Calculated properties

monoclinic (P21/c) ZrO2 with Ce on 12.5% of the cation sites, with the dopants filling adjacent cation planes in turn, normal to the polar phase's a axis, stress-free, Zr28Ce4O64 cell by r2SCAN+rVV10 (remark: not checked against measurements) -> energy relative to the polar orthorhombic Pca2_1 phase -16.3 meV per formula unit
tetragonal P42/nmc HfO2 with Y and Nb substituting 3.12% and 3.12% of the cations, respectively, fully relaxed, single Hf30YNbO64 SQS by PBEsol (remark: the same calculation in r2SCAN+rVV10 missed its lab check) -> energy relative to the polar orthorhombic Pca2_1 phase 63.8 meV per formula unit
antipolar orthorhombic (Pbca) Hf0.5Zr0.5O2 with B on 6.25% of the cation sites and compensating vacancies on 1.56% of the O sites, stress-free, one quasi-random Hf15Zr15B2O63 cell by PBEsol (remark: not checked against measurements) -> energy relative to the polar orthorhombic Pca2_1 phase -2.6 meV per formula unit
monoclinic P21/c phase of ZrO2 with 6.25 cat.% Si and an uncompensated O-vacancy site fraction of 3.12%, fully relaxed, single Zr30Si2O62 SQS by r2SCAN (remark: not checked against measurements) -> energy relative to the polar orthorhombic Pca2_1 phase -36.1 meV per formula unit
centrosymmetric orthorhombic (Pbcn) Hf0.5Zr0.5O2 with Sn dopants on 12.5% of the metal sites, fully relaxed, single Hf14Zr14Sn4O64 SQS by PBEsol (remark: not checked against measurements) -> energy relative to the polar orthorhombic Pca2_1 phase 41.4 meV per formula unit
Hf0.75Zr0.25O2 in the antipolar orthorhombic Pbca structure with a non-compensated O vacancy content of 3.12% (per O site), fully relaxed, single Hf24Zr8O62 SQS by r2SCAN+rVV10 (remark: not checked against measurements) -> energy relative to the polar orthorhombic Pca2_1 phase -19.5 meV per formula unit
monoclinic (P21/c) ZrO2 with Y on 12.5% of the cation sites and compensating vacancies on 3.12% of the O sites, with the dopants filling adjacent cation planes in turn, normal to the polar phase's a axis, Zr28Y4O62 supercell, zero stress by HSE06 on r2SCAN+rVV10 geometries (remark: not checked against measurements; the polar phase is strongly distorted) -> energy relative to the polar orthorhombic Pca2_1 phase -41.4 meV per formula unit
t-Hf0.5Zr0.5O2:Ba (P42/nmc) with 9.38% Ba on the cation sublattice and 4.69% charge-compensating V_O on the O sublattice, fully relaxed, single Zr15Hf14Ba3O61 SQS by PBEsol (remark: the same calculation in r2SCAN+rVV10 missed its lab check; a more distorted form of the stress-free polar phase is lower; the tetragonal cell is distorted, and is tetragonal only on average) -> energy relative to the polar orthorhombic Pca2_1 phase -43.9 meV per formula unit